organosilicate glass (SiCOH) with one methyl group to three Si (modelled as Si30C10O55H30), reaction Si-O + HF → Si-F + H-O of one molecule with one Si-O bond, at one 1.61 Å bond picked as typical, with the attacked Si bonded to 4 O, and the leaving O to 2 Si at an angle of 132° to the bond, in the product | r²SCAN+rVV10 (remark: the glass is a bond-switching model) | attacked-Si Bader charge 3.27 e | net atomic charge of the leaving O from Bader analysis -1.48 e | Bader charge of the molecule-derived F -0.85 e | AIM charge on the hydrogen atom being transferred 0.67 e
reaction Ru(tmm)(CO)3* → Ru(CH2C(CH)CH2)(CO)3* + H* on Ru(0001) precovered with 3.1 tmm per nm², 1.59 nm² cell, tmm: trimethylenemethane | harmonic transition-state theory on r²SCAN+rVV10//rev-vdW-DF2 (remark: the same calculation in rev-vdW-DF2 missed its lab check on clean surfaces' barriers; may be too fast, as any rise to the separated fragments isn't counted) | decadic logarithm of the forward rate coefficient in s⁻¹ at 200 °C 4.6 | decadic logarithm of the forward rate coefficient in s⁻¹ at 300 °C 5.5 | decadic logarithm of the forward rate coefficient in s⁻¹ at 400 °C 6.3 | log10 of the reactive uptake coefficient at 300 °C, excluding site blocking by the layer -6.9
the intermediate in the aqueous cleavage of the Si-O bond of Si(CH(CH3)2)(OH)2-OSiH3 (a cluster model of a low-k film or a silane's monolayer) by water, 3 further explicit waters, in pure water, associative path; at this point: adduct | ωB97M-V/SMD//B3LYP-D4 | WBI of the Si–O bond to the leaving group 0.54 | IAO partial charge of the central Si 1.74 e | intrinsic atomic orbital (IAO) charge of the departing oxygen -1.04 e
N on O's site in amorphous Ga-Zn oxide (Ga:Zn = 1:2), at an O site originally bonded to Ga at 1.89 Å, Zn at 1.96 Å, Zn at 2.01 Å, Zn at 2.02 Å | HSE06 hybrid DFT (remark: a learned potential made the glass; not checked against measurements, and a related check on crystals missed; one site in one model) | V_O filling energy per ½N₂ (charge 0 vacant, -1 occupied, ε_F at the CBM, negative if energy is released) 0.21 eV | V_O filling energy per ½N₂ (charge +2 vacant, -1 occupied, ε_F at the CBM, negative if energy is released) -0.33 eV
ring-opening step cyclo[CCCHCHCH]* → CCHCHCHC* on the Si-terminated NiSi₂(111) surface | RPBE//rev-vdW-DF2 | forward barrier E_a,fwd, referenced to the adsorbed reactant 2.55 eV
one Ga atom on free-standing monolayer 1H-MoSe2 with two Se vacancies, one in each face and as close as they can be | r²SCAN+rVV10 (remark: not checked against measurements) | trans-sheet penetration energy barrier measured from the as-landed position 2.01 eV
silicon nitride wet-etch step in which aqueous F⁻ with NH₄⁺ breaks the Si-N bond of the model cluster Si(NHSiH₃)₃-NH₂, associative route in 1 M pre-associated etchant with 3 extra explicit solvent waters, an alternative to the lowest-lying route located | PBE0-D3(BJ)/SMD//B3LYP-D4 (remark: this method missed its lab check; ωB97M-V's Si-N barriers are far below those from measured etch rates) | Gibbs free energy barrier at 25 °C (largest rise from the reactants or any preceding minimum) 54.3 kJ mol⁻¹
surface-hydroxylated (0001) α-Al₂O₃ (areal density of bridging OH = 15.3 nm⁻²), F atom (bonded to Sn; one of 2 alike) of intact adsorbed SnF4, surface concentration Γ = 0.73 nm⁻² | PBEsol ΔSCF on r²SCAN+rVV10 geometries (remark: not checked against measurements; at best metastable, as a reacted form is lower; a bond of the surface opens) | F 1s XPS chemical shift referenced to the F atom bonded to Sn in the free SnF₄ molecule -4.72 eV
(110) superlattice composed of the perovskites SrTiO₃ and SrHfO₃, repeat unit of 1 then 1 cation layers, unstressed, symmetry P21, pseudocubic cell with b ≥ a | PBEsol on r²SCAN+rVV10 geometries (remark: not checked against measurements) | average strontium Born charge along a 2.52 e | average Born effective charge of Sr along the b axis 2.54 e | mean Born effective charge Z*_cc of Sr 2.53 e | average hafnium Born charge along a 6.35 e | average Born effective charge of Hf along the b axis 6.32 e | mean Born effective charge Z*_cc of Hf 5.72 e
conversion of Al(CH₃CH(CH₂)CH₃)(acac)* to Al(acac)* plus CH₃CH(CH₂)CH₃* on an IrAl(110) slab with a mixed Al/Ir top layer, acac: acetylacetonate | harmonic transition-state theory on RPBE//rev-vdW-DF2 | decadic logarithm of the forward rate coefficient in s⁻¹ at 200 °C 13.0 | decadic logarithm of the forward rate coefficient in s⁻¹ at 300 °C 13.1 | decadic logarithm of the forward rate coefficient in s⁻¹ at 400 °C 13.1 | log10 of the backward rate constant in site⁻¹ s⁻¹ at 300 °C and unit coverages 3.8
Hf₀.₅Zr₀.₅O₂ (polar orthorhombic, Pca2_1) with Al on 6.25% of cation sites and O-site vacancies of which 1.56% of O sites are compensating and 1.56% uncompensated, stress-free, one Hf₁₅Zr₁₅Al₂O₆₂ SQS, homogeneous ferroelectric reversal, oxygen shifting across the cation planes via the Pbcm phase | DFT-LDA (remark: the same calculation in r2SCAN+rVV10 missed its lab check; real films switch at far lower fields) | intrinsic coercive field from the maximum slope of the switching path, forward 17.6 MV/cm | intrinsic coercive field for backward switching, from the steepest slope of the energy path 15.4 MV/cm
gas-phase reaction MoO2(tBu-amd)2 + NH3 → MoO2(NH2)(tBu-amd) + HtBu-amd, tBu-amd: N,N'-di-tert-butylacetamidinato | PBE0-D3(BJ) (remark: not checked against measurements; the barrier from the reactants' complex may be much higher) | Δ‡H (one step, 298 K, from separated reactants) 67.2 kJ mol⁻¹ | activation entropy at 298 K and 1 bar for a single step, relative to separated reactants -173 J/(mol K)
single water molecule incorporated molecularly or as two hydroxyl groups in amorphous indium gallium zinc oxide (In:Ga:Zn = 2:1:2), at a site beside a void where it rests at charge 0 as two hydroxyls, with O bonded to In at 2.11 Å, In at 2.22 Å, and O bonded to Ga at 1.85 Å, In at 2.16 Å, Fermi level at the conduction band minimum, against water vapour | DD-PBE0 (remark: a learned potential made the glass; not checked against measurements, and a related check on crystals missed; without dispersion; one site in one model) | energy required to form the defect in charge state 0 -0.85 eV
Si(111), with one H on each top Si atom, after adsorbing 1.7 HCl per nm², removal of one surface atom as SiCl2(g), 1.15 nm² cell | HSE06//r²SCAN+rVV10 (remark: not checked against measurements; a rebuilt layer, which a real surface needn't reach; an upper bound) | energy required for removal at the least strongly held site found, any ligands being taken from the surface 4.35 eV
a-In–Ga–Zn–O with cation ratio In:Ga:Zn = 1:1:4, O atom (bonded to 4 Zn; 2.90 Å from the defect) at an O vacancy (charge +2; the missing O was bonded to 1 In and 3 Zn; nearest metals Zn at 2.4 Å, Zn at 2.4 Å, Zn at 2.4 Å, In at 2.6 Å and Zn at 3.1 Å) | r2SCAN meta-GGA (remark: not checked against measurements; a learned potential made the glass; includes a lasting rearrangement of the glass; without the cell's charged background, about 0.2 eV higher per unit of positive charge; with the core hole its sign may differ) | O 1s BE shift (initial state only) vs. mean O BE of the defect-free film 0.28 eV | initial-state contribution to the O 1s binding energy shift, referenced to the same atom with no defect present 0.13 eV
tungstenite (tungsten disulphide) (P6₃/mmc), I at the S position (IS), using elemental reference phases for the atomic chemical potentials | r²SCAN+rVV10 with HSE06 band edges (remark: not converged with the cell's size; not checked against measurements) | formation energy with the Fermi level at midgap 2.73 eV | preferred defect charge q with the electron chemical potential at mid-gap 1 e
cyclo[CCHCHCHCH] adsorbed on Al/Ni-terminated NiAl(110) precovered with 12.8 Al per nm², 0.94 nm² cell | rev-vdW-DF2 | adsorption-induced work function shift Δφ -0.27 eV | largest harmonic frequency of the adsorbed species 3128 cm⁻¹
the reaction NH3* → NH2* + H* on Mo(110) precovered with 1.8 CH2CHCH2 per nm², 1.12 nm² cell | RPBE//rev-vdW-DF2 (remark: not checked against measurements) | reaction energy E_rxn, non-interacting separate adsorbates -0.85 eV
CH₃CHCH₂* → CH₂CHCH₂* + H* on Rh(111) precovered with 9.9 CO/nm², surface cell area 1.01 nm² | rev-vdW-DF2 (remark: not checked against measurements) | reaction energy E_rxn, non-interacting separate adsorbates -0.20 eV
a-In–Ga–Zn–O with cation ratio In:Ga:Zn = 3:2:1, O atom (bonded to 2 In, 1 Ga and 1 Zn at 2.00 to 2.35 Å), undefected host, quenched structure no. 2 | LAK on r²SCAN geometries (remark: such values missed their lab check; a learned potential made the glass) | C_Q(¹⁷O) 3.72 MHz
Al(CH3)Cl2 adsorbed on Al/Sc-terminated Al3Sc(111) | rev-vdW-DF2 | shortest Al-Al bond length at the adsorbate/surface interface 2.65 angstrom | shortest interfacial Al–Sc bond, adsorbate Al to surface Sc 3.15 angstrom | shortest interfacial Cl–Sc bond, adsorbate Cl to surface Sc 2.63 angstrom | shortest interfacial Cl–Al bond, adsorbate Cl to surface Al 2.78 angstrom | intra-adsorbate Al–C bond length 1.96 angstrom | intra-adsorbate C–H bond length 1.10 angstrom
Fe in place of Ti at the 180° domain wall on (100) in tetragonal PbTiO3, with a and b clamped to SrTiO3, charge -1, defect at (0.5, 0.5, 0.5) of the non-polar parent's cell, one defect per 65 Å² of wall, wall moving held flat | PBEsol on r²SCAN+rVV10 geometries (remark: not checked against measurements; uncorrected for its images' field, which can attract the wall) | domain-wall step barrier through the defect, easier direction 0.235 eV | E_b (wall step through the defect, harder direction) 0.237 eV | overall energy barrier for the domain wall to pass the defect, easier direction 0.364 eV | overall DW propagation barrier across the defect site (harder direction) 0.364 eV
bond-breaking step that turns adsorbed AlH₂(CH₂CHCH₂) into adsorbed AlH(CH₂CHCH₂) plus hydrogen adatom on Al/Co-terminated CoAl(110) | rev-vdW-DF2 (remark: this method missed its lab check) | forward barrier E_a,fwd, referenced to the adsorbed reactant 0.01 eV | E_TS relative to the gas-phase reactant -3.57 eV
La4C2Cl5 (Immm), r2SCAN structure, axes a < b < c | HSE06 hybrid DFT (remark: without dispersion, so weakly bound layers or chains may lie too far apart) | Sharvin conductance per unit area through the (001) plane 0.00997 ×10¹⁵ S/m² | Sharvin conductance per unit area through the (100) plane 0.214 ×10¹⁵ S/m² | Sharvin conductance per unit area through the (010) plane 0.0571 ×10¹⁵ S/m² | Sharvin conductance per unit area through the (110) plane 0.192 ×10¹⁵ S/m² | Sharvin conductance per unit area through the (101) plane 0.209 ×10¹⁵ S/m² | Sharvin conductance per unit area through the (011) plane 0.0521 ×10¹⁵ S/m²
ZnO (space group P63mc) doped with 2.6×10²¹ cm⁻³ Hf (6.25% of the Zn sublattice), periodic neutral impurities, r2SCAN lattice of the undoped host, spin-orbit coupling neglected | HSE06 on r²SCAN geometries (remark: this method missed its lab check) | increase in the optical gap ΔE_g,opt (undoped host, rigid bands, equal electron density) 2.791 eV | electron optical mass (pristine host, rigid-band model, same carrier concentration) 0.668 mₑ | unscreened plasma frequency ħω_p (rigid-band model of the undoped host, same electron density) 3.31 eV
InN model cluster In(OH)₂(H₂O)-NHIn(OH)₂(H₂O) at the second transition state of its indium–nitrogen bond scission by HF in aqueous medium, 3 further explicit waters, etchant at 1 mol/L, a path on which the metal first binds the new group; at this point: In-N breaks and H transfer | B3LYP-D4/C-PCM | internuclear distance of the scissile In–N bond to the leaving group 2.940 angstrom | magnitude of the imaginary vibrational frequency 161 cm⁻¹
InGaZnO4 (P2/m), interstitial O, Ga and Zn ordered in rows, charge +1, spin 1/2, about Cs symmetry, nucleus: Ga with 5 O at 1.87 to 2.04 Å, 2.04 Å from the atom with the most spin | r²SCAN on HSE06 geometries (remark: the state is in doubt; the isotropic part lacks core polarization; in a test radical the isotropic part was over 25% off the all-electron value) | Fermi contact term for ⁶⁹Ga -16.2 MHz | b(⁶⁹Ga) (axial hf term, A∥ = a + 2b) -0.29 MHz
diamond-cubic germanium, N-O pair (N_Ge–Oᵢ), most stable geometry for each charge state | r2SCAN meta-GGA | V_rel (q = +1, E_F = VBM) -11.4 Å3 | relaxation volume in charge state +1 with the Fermi level at the conduction band minimum -3.9 Å3 | lower bound over defect orientations of the formation energy change per unit tensile biaxial strain in the (001) plane, charge +1, Fermi level at VBM 53 meV/% | maximum dE_f/dε over defect orientations for biaxial tensile strain in the (001) plane, q = +1, E_F at the VBM 73 meV/% | lowest slope of formation energy vs. tensile strain among defect orientations, uniaxial stress along [110], charge +1, Fermi level at the valence band maximum -5 meV/% | strain coefficient of the formation energy (tension positive) for uniaxial loading along [110] with free lateral relaxation, most positive over orientations, charge +1, Fermi level at E_V 70 meV/%
isolated neutral Cu–Zr diatomic system, lowest-energy electronic solution found | scalar-relativistic r²SCAN | ε_HOMO(R = 2 Å) -3.62 eV | ε_HOMO(R = 2.2 Å) -3.57 eV
Cl-covered Si0.75Ge0.25(001)-2×1, strained to the lattice of Si (−1.0%), reaction H2(g) + Cl* → H* + HCl(g) (exchange with a surface group; the two bonds swap partners) at a surface Si atom, 2.36 nm² cell | HSE06-D3(BJ)//r²SCAN+rVV10 (remark: not checked against measurements; one random arrangement of the alloy) | E_ads of the unreacted molecule (negative = bound) -0.05 eV | reaction energy with both reactants and products at infinite separation 0.74 eV | reaction energy from separated reactants to adsorbed products, before desorption 0.53 eV | desorption energy of the gas-phase product 0.21 eV
cubic boron arsenide (F4̄3m), As on the B site (AsB), in the q = 0 charge state | r2SCAN meta-GGA (remark: such values missed their lab check) | initial-state ΔBE(As 3d) vs. defect-free crystal (single atom at r = 0.0 Å from defect center) 0.17 eV | average initial-state As 3d core-level shift (CLS, binding-energy scale) from pristine bulk for 3 atoms in the shell 2.4 Å from the defect center, lower in value of the shell's 2 environments 0.09 eV | As 3d BE shift vs. defect-free bulk in the initial-state approximation (single atom 2.4 Å from the defect centre, higher-valued of 2 environments at this distance) 0.40 eV
(213̄0) 180° domain wall decorated with a nitrogen vacancy in wurtzite AlN, kinked IDB*, kink spacing 2½ cells, migrating by kink motion, charge state +1, one defect per 82 Å² of wall | PBEsol on r²SCAN+rVV10 geometries (remark: not checked against measurements; uncorrected for its images' field, which can attract the wall) | domain-wall binding energy of the defect (positive = bound) 0.206 eV | abs(ΔE) between the two domains 0.000 eV